Computed values

When KTlCu4Nb2S8 [Pm] is calculated with PBEsol, the average volume per atom is 22.5 Å³/atom.
We ran MS0 on LiSbSe2 [R-3m] and found that its calculated minimum direct band gap is 0.819 eV.
We ran r2SCAN+rVV10 on cubic Mo3Ta [Fm-3m, No. 225] and found that its ΔE_f is -0.12 eV/atom.
When trigonal Cd2PbSeTe2 [P3m1, No. 156] (in the unit cell of PbGe2SeTe2) is calculated with r2SCAN+rVV10, the calculated VBM–CBM gap is 0.00 eV.
We ran HISS on orthorhombic CoFe2 [Cmmm, No. 65] and found that its net magnetic moment μ is 2.55 Bohr magnetons per atom.
We ran PBEsol on trigonal PtRbO6Cl [P312, No. 149] ([0001] axis strained uniaxially by +1%) and found that its strain energy per atom is 0.277 meV atom⁻¹ and its uniaxial stress (+ tensile, − compressive) is 0.605 GPa.
When CaO2 [Cmcm] (+1.5% biaxial strain in the (001) plane) is calculated with HSE06, the calculated VBM–CBM gap is 4.41 eV.
We ran MS-B86bl on rhombohedral GaTi2N [R3m, No. 160] and found that its ΔE_f is -1.16 eV/atom.
When Cd2MgS2Te [P3m1] is calculated with PBEsol, the isotropic shear modulus μ (Hill approximation) is 15.44 GPa, the Hill-averaged Young's modulus is 41.99 GPa, the elastic modulus C11 is 76.85 GPa, the elastic modulus C12 is 38.75 GPa, the elastic modulus C13 is 34.30 GPa and the elastic modulus C33 is 81.53 GPa.
When monoclinic VNbC [P21/m, No. 11] is calculated with r2SCAN, the D(E) averaged from about 0.2 eV below to about 0.2 eV above E_F is 0.439 states/eV per atom, the orientationally averaged unscreened plasma frequency is 2.682 eV and the product of resistivity and electron mean free path, averaged over directions is 24.04 10⁻¹⁶ Ω m².
We ran HSE06 on tetragonal barium gallate (BaGa2O4) [I41/a, No. 88] and found that its bulk modulus is 108 GPa.
We ran r2SCAN on SrCuFeB2 [I-4m2] and found that its minimum optical phonon frequency ω_min at the Γ point (imaginary modes negative) is 115.1 cm^-1.
We ran SCAN on tetragonal ordered Sc0.5Al0.5N [P-4m2, No. 115] (-1% isotropic strain within the (001) plane) and found that its strain energy per atom is 1.465 meV atom⁻¹ and its average in-plane stress (tensile positive) is -1.821 GPa.
We ran PET-OMAD-S (machine-learned potential) on trigonal Zn2HgCd5Te8 [P3m1, No. 156] and found that its average volume per atom is 32.7 Å³/atom.
When tetragonal GaLa4Mg [P4/mmm, No. 123] is calculated with BEEF-vdW, the average volume per atom is 32.0 Å³/atom.
We ran PBEsol on cubic GaFe [Pm-3m, No. 221] and found that its elastic modulus C12 is 167.5 GPa, its elastic modulus C44 is 137.3 GPa, its maximum spin magnetic moment on a single atom is 0.714 Bohr magnetons, its Poisson's ratio (Voigt–Reuss–Hill average) is 0.302, its aggregate compressional wave velocity V_P is 5.995 km/s and its polycrystalline transverse sound velocity is 3.191 km/s.